Computed values

Within DFT-PBEsol, Ir(111)/Ru(0001) (coherent interface, interfacial solute: Co) (one solute atom per 0.77 nm², matched at 1:1 surface cells, rotated by 0°, Ru strained by 0.5% and 0.5%) (remark: not checked against measurements; an idealized interface, with no sites tried inside the Ru) is found to have a segregation energy at the preferred site with respect to the substitutional position in bulk Ir (negative = exothermic) of 0.01 eV.
Ta at the Σ5 (001) twist grain boundary in fcc Ir (one solute atom per 0.74 nm²) was studied in DFT-PBEsol (remark: the same calculation in r2SCAN missed its lab check), where its segregation energy at the preferred site with respect to the substitutional position in bulk Ir (negative = exothermic) equals -0.25 eV.